Computed values

compound  symmetry  system  theory  remark  substitution energy [eV]
NbRh  P4/mmm, no. 123  point defect Sc$_{\mathrm{Nb}}$, 1 in 16  r2SCAN  doubtful  -0.57
orthorhombic LaS$_2$  -  point defect O$_{\mathrm{S}}$ (site 2 of 3), 1 in 32  HSE06  -  -0.70
Th3P4-type Zr$_3$N$_4$  -  point defect Br$_{\mathrm{N}}$, 1 in 16  HSE06  -  5.85
Y$_2$Ir$_3$Ga  R-3m, no. 166  point defect Zn$_{\mathrm{Ga}}$, 1 in 4  r2SCAN  -  0.67
BaZn$_2$AlSn  I4mm, no. 107  point defect Ga$_{\mathrm{Al}}$, 1 in 5  r2SCAN+SOC  doubtful: it includes the strain energy of another functional's geometry  -0.30
Ca3In12Sn  P4/mmm  Pb substituting for In (site 3 of 5), 1 in 24  PBEsol  -  0.03
LiBaSb  P6$_3$/mmc, no. 194  point defect Zn$_{\mathrm{Li}}$, 1 in 8  MS1  -  1.24
ZnV2O4  I41/amd  Cd substituting for Zn, 1 in 4  HSE06  not the ground state; doubtful: it includes the strain energy of another functional's geometry  1.01
Cd$_5$Zn$_2$S$_7$  P1, no. 1  point defect Al$_{\mathrm{Cd}}$ (site 5 of 5), 1 in 10  r2SCAN  -  0.28
ScPd5Si  P4/mmm  Ni substituting for Si, 1 in 4  r2SCAN  -  3.54
MgSc$_2$Ru$_4$Al  P4/mmm, no. 123  point defect Sn$_{\mathrm{Al}}$, 1 in 4  MS-B86bl  doubtful: it includes the strain energy of another functional's geometry  0.26
rhombohedral BiFeO3  R3c  Hf substituting for Bi, 1 in 6  PBEsol  -  -5.15
Ga2TeS  Cm  Hg substituting for Ga (site 1 of 6), 1 in 18  LDA  doubtful: it includes the strain energy of another functional's geometry  1.37
ordered Hf$_{0.6}$Ti$_{0.4}$C  C2/m, no. 12  point defect Nb$_{\mathrm{Ti}}$, 1 in 6  OFR2  doubtful: it includes the strain energy of another functional's geometry  0.15
B$_4$N$_3$P  Amm2, no. 38  point defect C$_{\mathrm{P}}$, 1 in 8  PBEsol  -  -2.95
CsBiN  C2/m, no. 12  point defect P$_{\mathrm{N}}$, 1 in 8  PBEsol  -  0.50